Simulation summary

- pristine Si(100) in the p(2×2) asymmetric-dimer structure, one impact of a neutral 25 eV He atom, target at 0 K, bombarded at normal incidence, line of incidence 1.79 Å from Si in the surface plane and 0.84 Å from Si 1.4 Å beneath it, depth zero at the highest host atom, negative on the vacuum side: r2SCAN molecular dynamics (remark: one trajectory, not a mean) projectile depth d(t = 0.4 fs) -2.42 Å, projectile depth d(t = 2.3 fs) -1.77 Å, projectile depth d(t = 4.1 fs) -1.12 Å, projectile depth d(t = 6.1 fs) -0.47 Å, projectile depth d(t = 8.1 fs) 0.17 Å, projectile depth d(t = 10.1 fs) 0.80 Å